Computed values

Formula & Space group & Case & Functional & Result \\
\hline
HfTa2Mo2WC6 & #6 & - & PBEsol & cell volume per atom 10.8 A^3/atom \\
ordered In0.5Al0.5N & #122 & (110) surface, 8.3-Å-thick slab & PW91 & conduction band minimum below the vacuum level 4.33 eV \\
ordered MoVSe0.5Te3.5 & #156 & - & LDA & density of states within about 0.4 eV of the Fermi energy 0.404 states/eV per atom; near-EF spin polarization -11.33 %; largest atomic spin magnetic moment 1.120 Bohr magnetons \\
Pb2CGe & R3m & - & PBE & cell volume per atom 25.9 A^3/atom \\